Computed values

crystal  symmetry  case  theory  remark  apparent Hall density at T = 295 K based on the magnitude of the average RH [×10²² cm⁻³]  μH(295 K) per nm of mean free path [cm²/(V s)]
Ta2NiSe7  C2/m  r2SCAN-relaxed structure, b < a < c  r²SCAN + Boltzmann transport with a constant mean free path  this method missed its lab check; without dispersion, so weakly bound layers or chains may lie too far apart; so anisotropic that a polycrystal's value can lie far from the mean  0.154  2.94